[ωB97M-V without VV10//ωB97X-D3(BJ)] gaseous Cr(C2Me2)(CO)4, name: (2-butyne)tetracarbonylchromium (remark: not checked against measurements): static electronic polarizability (αxx + αyy + αzz)/3 = 21.0 Å³
[ωB97M-V without VV10//ωB97X-D3(BJ)] gaseous Ru(vtms)(CO)3, name: tricarbonyl(vinyltrimethylsilane)ruthenium (remark: not checked against measurements): static electronic polarizability (αxx + αyy + αzz)/3 = 24.7 Å³